Simulation summary

With v2-sregTM, we obtain for orthorhombic WIr2Co in Ama2 a magnetic moment per atom of 0.23 μB per atom.

Calculations on the (010) surface of CoPt3Ni2 in C2/m (8.0 Å film) with GGA-PBEsol yield a magnetic moment per atom of 0.81 μB per atom.

Calculations on a (001) film of AgSnMnTe3 (about 9 Å thick (on the ordered crystal's own axes), with Se for the outermost Te) with WC yield a magnetic moment per atom of 0.67 μB per atom.

Calculations on rhombohedral CrNbCN(11-20) surface in R3m (film 4.6 angstroms in thickness) with GGA-PBEsol yield a magnetic moment per atom of 0.09 μB per atom.